{"compound": "ordered NbSe0.75S0.25", "space_group": "P-6m2", "method": "r²SCAN", "energy of formation [eV/atom]": -0.81}
{"compound": "Zr2TiMo3N6", "space_group": "P312", "method": "GGA-PBEsol", "bulk modulus [GPa]": 314}